Calculated properties

When a nearest-neighbor Mg_{B}–Mg_{B} pair in BN in F-43m, cubic (charge -1, spin 1/2, about C2v symmetry, nucleus: B with 4 N at 1.46 to 1.60 Å, 1.46 Å from the atom with the most spin, mean of 2 alike) is calculated with DD-PBE0 on HSE06 geometries (remark: the sign means little, as η is near 1), the CQ(¹¹B) is -0.49 MHz.